DFT results

- isolated neutral Y–Lu atom pair, lowest state found, referenced to the free atoms: scalar-relativistic MP2 (remark: not checked against measurements) interaction energy (2 Å apart) 2.020 eV, interaction energy (2.2 Å apart) 0.339 eV, interaction energy (2.4 Å apart) -0.100 eV
- isolated neutral Sb–Bi atom pair, lowest state found, referenced to the free atoms: scalar-relativistic r2SCAN (remark: not checked against measurements) interaction energy (0.4 Å apart) 9091.6 eV, interaction energy (0.45 Å apart) 6399.0 eV, interaction energy (0.5 Å apart) 4663.7 eV, interaction energy (0.6 Å apart) 2635.4 eV, interaction energy (0.7 Å apart) 1538.7 eV, interaction energy (0.8 Å apart) 938.7 eV